Calculated properties

4H-SiC (space group P63mc), phosphorus-magnesium pair (P_{C}–Mg_{Si}), 4H polytype, 0 charge state, Cs symmetry close to C_3v by HSE06 at r2SCAN's lattice => interatomic distance d_Mg–C from the defect Mg, averaged over 2 adjacent C atoms 2.026 Å